Calculated properties

Q: What does optB88-vdW//rev-vdW-DF2 give for the reaction Ru(CH2CHCHCH2)(PhEt)* + O* → Ru(CH2CHCCH2)(PhEt)* + OH* on Ru(10-15) precovered with 5.9 O per nm² (1.69 nm² cell, PhEt: ethylbenzene) (remark: the same calculation in rev-vdW-DF2 missed its lab check on clean surfaces' barriers; the layer rearranges into a higher form than its reference, and a lower one may exist; the search may have missed a lower arrangement of the layer)?
A: The activation energy E_a (reference: reactants adsorbed separately) is 1.84 eV.

Task: estimate the LC-ωPBE-D3(BJ)/SMD//B3LYP-D4 result for the aqueous cleavage of the Si-O bond of SiF-O at a corner of the cube Si8O12, whose other corners bear H (a cluster model of SiO2) by acid hydrolysis with H3O⁺ (3 additional explicit water molecules, 1 M etchant, associative mechanism) (remark: this method missed its lab check; probably too high, as the hydronium must stay beside the bond).
Answer: G(reactant complex) − G(separated reactants) at 25 °C 40.7 kJ mol⁻¹, free energy of the Si–O bond-forming transition state TS1 relative to the isolated reactants at 25 °C 103.9 kJ mol⁻¹, relative Gibbs energy of the intermediate adduct (25 °C, separated reactants taken as zero) 97.8 kJ mol⁻¹, Gibbs free energy ΔG at 25 °C of the second transition state, involving cleavage of the Si–O bond and 2 hydrogen transfers, referenced to infinitely separated reactants 106.1 kJ mol⁻¹ and G_rel of the product complex (25 °C, reference: infinitely separated reactants) 47.0 kJ mol⁻¹

Task: estimate the rev-vdW-DF2 result for the reaction Rh(cod)(Cp)* → Rh(cyclo[CH2CH2CHCHCH2CHCHCH])(Cp)* + H* on Rh(211) precovered with 7.9 NH per nm² (1.78 nm² cell, cod: 1,5-cyclooctadiene) (remark: this method missed its lab check on clean surfaces' barriers; any barrier to entering the layer is left out).
Answer: apparent activation energy relative to the gas-phase reactant 0.23 eV

Q: What does PBEsol give for tetragonal (P42/nmc) Hf0.5Zr0.5O2 with Ba on 6.25% of the cation sites and W on 6.25% of the cation sites (stress-free, one quasi-random Hf14Zr14Ba2W2O64 cell) (remark: not checked against measurements; the tetragonal cell is distorted, and is tetragonal only on average)?
A: The average high-frequency dielectric constant ε_∞ is 5.40.

Q: What does PBE0-D3(BJ) give for the gas-phase reaction [Zr(vinyl)4]2 → 2 Zr(vinyl)4 (remark: not checked against measurements)?
A: The enthalpy of dissociation at 298 K is 78.7 kJ mol⁻¹.

Q: What does rev-vdW-DF2 with HSE06 band edges give for magnesium-site cobalt (Co(Mg)) in ordered Mg0.5Zn0.5O (Pmc21, #26) (ordered alloy, chemical potentials referenced to the elemental phases) (remark: not checked against measurements)?
A: The midgap formation energy is 4.03 eV and the ground-state defect charge for E_F − E_V = E_g/2 is 1 e.

Q: What does binary-encounter-Bethe (BEB) theory on Hartree-Fock orbitals with an ωB97M-V threshold give for gaseous CoCp(chd) (name: (1,3-cyclohexadiene)(cyclopentadienyl)cobalt) (remark: not checked against measurements; its ionization threshold is unsure)?
A: The σ_ion (total, electron impact, 50 eV) is 25.0 Å², the σ_ion (total, electron impact, 70 eV) is 27.0 Å², the σ_ion (total, electron impact, 100 eV) is 26.9 Å², the σ_ion (total, electron impact, 200 eV) is 22.2 Å², the σ_ion (total, electron impact, 500 eV) is 13.5 Å² and the σ_ion (total, electron impact, 1000 eV) is 8.35 Å².

Q: What does r2SCAN ΔSCF on r2SCAN+rVV10 geometries give for a Cl atom (in Cl3H2NTa; bonded to Ta; accepting an H bond from O; one of 3 alike) of the adsorbed product of the step O-TaCl4* + NH3 → O-TaCl3(NH2)* + HCl (earlier: TaCl5 binds at O-H and loses Cl as HCl) on hydroxylated α-cristobalite SiO2(101) (single silanols, 4.9 OH/nm²) (surface concentration Γ = 0.61 nm⁻²) (remark: not checked against measurements; the product may have lower forms)?
A: The ΔBE Cl 2p3/2 vs. gaseous TaCl5 reference averaged over 5 Cl atoms bonded to Ta is -1.36 eV, the initial-state Cl 2p3/2 core-level shift vs. Cl bonded to Ta in gas-phase TaCl5, averaged over 5 such atoms is -0.84 eV and the final-state relaxation contribution to the Cl 2p3/2 core-level binding-energy shift vs. gaseous TaCl5 (Cl bonded to Ta, mean over 5 such atoms) is -0.52 eV.

Q: What does PBEsol on r2SCAN geometries give for a recoiling S atom in WS2 (2H, atom with 3 W neighbours, 150-atom supercell, 0 K, lattice constants from r2SCAN+rVV10, PKA direction ≈3° from [0001], 47° from the direction to a bonded neighbour, path passing 0.2 Å from the S atom 3.1 Å along it, one MD run with a 35.7 eV PKA) (remark: not checked against measurements)?
A: The excess energy of the relaxed damaged cell over the undamaged cell is 6.06 eV.

Q: What does transition-state theory on r2SCAN+rVV10 give for a single W adatom on Ta(110) under 3% of biaxial tension (remark: not checked against measurements; the program warned about an electronic state)?
A: The rate constant k_hop(25 °C) per path, easiest direction is 0.00035 s⁻¹, the rate constant k_hop(100 °C) per path, easiest direction is 0.54 s⁻¹, the rate constant k_hop(250 °C) per path, easiest direction is 2300 s⁻¹ and the rate constant k_hop(400 °C) per path, easiest direction is 240000 s⁻¹.

Q: What does RPBE give for an As dangling bond (backed by one Al, one Ga and one In) near the interface of Al2O3 on As-terminated In0.5Ga0.5As(001) (1.0 Å into the In0.5Ga0.5As from interface 2, the lower As-terminated (001) face of In0.5Ga0.5As against Al2O3, total charge 0, reaction: As-H + HCl → As-Cl + H2) (remark: one path at one site in one model; an end point may not be fully relaxed; not checked against measurements)?
A: The energy of the reaction's starting structure, taking the isolated uncharged passivated site plus HCl in vacuum as zero is 2.21 eV and the reaction energy at infinite separation of reactants and products is 0.62 eV.

Q: What does LAK on r2SCAN geometries give for Si3Ge (P-4m2) with Bi on 3.12% of the Ge sites (3.8×10²⁰ cm⁻³) (ordered alloy, periodic array of neutral dopants, at the undoped r2SCAN lattice, no spin-orbit coupling) (remark: the same calculation in HSE06 missed its lab check; the Fermi level is uncertain; the sampled k-points may miss some valleys)?
A: The E_F − E_V is 1.090 eV.